First-principles data

At the DFT (PBE) level, MgCdZnO3 (P3m1) (-0.75% uniaxial strain along [1-100]) shows a hole mass (harmonic mean over directions) of 1.105 m_e, an energy relative to the unstrained cell of 0.312 meV/atom and a uniaxial stress, positive in tension of -1.233 GPa.

At the DFT (PBEsol) level, delafossite CuRhO2 (R-3m) shows a mean electron effective mass of 0.53 electron masses.